Calculated properties

| Crystal | Symmetry | Method | Remark | E_mix (ref. Ba3Sc4O9 and Sr3Sc4O9, both R-3m) [meV per atom] |
|---|---|---|---|---|
| Ba2SrSc4O9 | R-3m | r²SCAN | doubtful: the cell and its end members may not have kept one structure | 13.71 |